Calculated properties

1. Sn on Ga's site with added H near the interface of amorphous Al2O3 on amorphous InGa3Zn2O8, 0.7 Å into the amorphous InGa3Zn2O8 from interface 1: HSE06 (remark: one site in one model; includes a wider rearrangement of the stack; not checked against measurements) binding energy (positive if bound) relative to interstitial H 5.5 Å into the amorphous InGa3Zn2O8, Fermi level at the CBM of amorphous InGa3Zn2O8 0.26 eV